CoAl in #221, anti-site disordering, long-range order parameter 0.51, where 1 is ordered and 0 random, begun with parallel moments by PBEsol (remark: a cell changed shape, which a film might not allow) → magnetic moment magnitude averaged over atoms 0.30 μB, maximum magnitude of the on-site magnetic moment 1.67 μB
gas-phase conversion of In(CH3)I2 to InI3 via protonolysis by HI with release of CH4 by PBE0-D3(BJ)//ωB97X-D3(BJ) (remark: the same calculation in ωB97M-V missed its lab check on activation energies) → activation enthalpy ΔH‡ at 298 K for the singlet pathway from isolated reactants 34.3 kJ mol⁻¹
fluorinated monoclinic ZrO2(-111), with 18.0 F per nm², recoil ejection of ZrF from the surface, kick along the outward normal to the group ZrF as a whole with ligands that it shared with its neighbours, which has 3 Zr-O, 3 Zr-F and 1 F-Zr bonds to the surface and whose Zr lies 2.30 Å below the highest atom, 1.33 nm² cell at 0 K, one trajectory after a recoil of 17.5 eV, the departing fragment being the kicked atoms with any ligands that hung on them, less any that have broken away by r²SCAN molecular dynamics (remark: may be off, as the trajectory didn't conserve energy well) → force pulling the departing fragment back at t = 365.72 fs 1.33 eV/Å
V_C near the SiO2/4H-SiC(1-100) interface, 1.2 Å into the 4H-SiC from interface 2, at a site bonded to 4 Si by HISS (remark: one site in one model; the carrier is trapped on other atoms nearby; involves a charge that breaks a bond of the interface's own; the same calculation in HSE06 missed its lab check) → Et − Ev (0/-2), 4H-SiC 3.19 eV
bare hexagonal La2O3(0001), ordered monolayer of the amine C6H7N (R-NH2 → RNH2*, R = phenyl), 3.74 molecules per nm², 2 per cell by optB88-vdW on rev-vdW-DF2 geometries (remark: this kind of calculation missed its lab check; such changes were mostly too negative) → work function change upon coating (vacuum level shift, no band bending) -0.53 eV
gaseous AlH3(PMe3), name: trihydrido(trimethylphosphine)aluminium by binary-encounter-Bethe (BEB) theory on Hartree-Fock orbitals with an ωB97M-V threshold (remark: not checked against measurements) → σ_ion (total, electron impact, 10 eV) 0.0642 Å², σ_ion (total, electron impact, 12 eV) 1.05 Å², σ_ion (total, electron impact, 15 eV) 2.82 Å², σ_ion (total, electron impact, 20 eV) 6.62 Å²
single Hf-for-Si substitution 3.4 Å under the mixed Si–Ti termination of TiSi(210), axes b < c < a by rev-vdW-DF2 → vertical position of Hf above the clean surface's outermost atoms -3.11 Å, off-centre displacement of the hafnium atom 0.37 Å, Hf–Ti NN distance 2.59 Å, Hf–Si NN distance 2.60 Å, QTAIM charge of Hf 0.22 e, largest shift in a host atom's position 0.41 Å
amorphous indium gallium zinc oxide with an atomic ratio of In:Ga:Zn = 3:2:1, O atom (of a hydroxyl; neighbours In at 2.17 Å (which has 6 O), In at 2.19 Å (6 O), In at 2.34 Å (5 O); H at 0.992 Å; 0.99 Å from the defect) at interstitial H (charge -1; as a hydroxyl; nearest metals In at 2.5 Å, In at 2.6 Å, Ga at 2.6 Å, In at 2.6 Å and In at 2.8 Å) by HSE06 ΔSCF on r²SCAN geometries (remark: a learned potential made the glass; it may ionize in a larger cell; metals trap two of the electrons, and in HSE06 such forms are almost never as stable as charge +1; without the cell's charged background, about 0.2 eV higher per unit of positive charge) → O 1s chemical shift in binding energy, referenced to the average of all O sites in the defect-free film 0.98 eV
reaction SiH3Cl* → SiH2Cl* + H* on Ni-terminated δ-Ni2Si(100) (axes b < a < c) precovered with 2.9 PF3 per nm², 1.05 nm² cell by RPBE//rev-vdW-DF2 → apparent activation energy relative to the gas-phase reactant -0.84 eV, transition-state destabilisation relative to the clean surface, both energies referenced to the gas (positive = less stable) 0.18 eV
gas-phase conversion of MoClF5 to MoCl2F4 via protonolysis by HCl with release of HF by transition-state theory with Eckart tunneling on PBE0-D3(BJ)//ωB97X-D3(BJ) (remark: the same calculation in ωB97M-V missed its lab check on rates) → log₁₀ of the second-order rate constant (cm³ molecule⁻¹ s⁻¹) in the infinite-pressure limit at 100 °C -25.7, log₁₀ of the second-order rate constant (cm³ molecule⁻¹ s⁻¹) in the infinite-pressure limit at 200 °C -23.1, log₁₀ of the second-order rate constant (cm³ molecule⁻¹ s⁻¹) in the infinite-pressure limit at 300 °C -21.3, log₁₀ of the second-order rate constant (cm³ molecule⁻¹ s⁻¹) in the infinite-pressure limit at 400 °C -20.1
AlI3_ad on the RhAl(110) facet terminated by both Al and Rh and already bearing I adatoms at an areal density of 4.9 nm⁻², 1.01 nm² cell by optB88-vdW//rev-vdW-DF2 (remark: the same calculation in rev-vdW-DF2 missed its lab check on clean surfaces; an adsorbed state may be short-lived; it may split as it lands; the clean surface was searched harder than the layer) → E_ads − E_ads(clean surface), positive if weaker 2.33 eV
reaction Ir(Cp)* + H* → Ir* + CpH* on Ir(100) by r²SCAN+rVV10//rev-vdW-DF2 (remark: the same calculation in rev-vdW-DF2 missed its lab check; only an estimate, as no saddle converged) → ΔE‡ from the separately adsorbed reactants 2.44 eV